zinc blende AlN with B on 8.33% of the cation sites and La on 8.33% of the cation sites, stress-free, one quasi-random Al40B4La4N48 cell by DFT-LDA (remark: not checked against measurements) => unit-cell parameter a 4.387 Å
zb-GaN:Sr,Hf with Sr on 16.7% and Hf on 16.7% of cation sites, fully relaxed, single Ga₃₂Sr₈Hf₈N₄₈ SQS by DFT-LDA (remark: not checked against measurements) => unit-cell parameter a 4.684 Å
ZnO in the NaCl (B1) structure containing 16.7% lithium and 16.7% scandium on the metal sites, fully relaxed, single Zn₃₂Li₈Sc₈O₄₈ SQS by DFT-LDA (remark: not checked against measurements) => unit-cell parameter a 4.221 Å
zb-GaN:Be,Hf with Be on 4.17% and Hf on 4.17% of cation sites, fully relaxed, single Ga₄₄Be₂Hf₂N₄₈ SQS by DFT-LDA (remark: not checked against measurements) => unit-cell parameter a 4.456 Å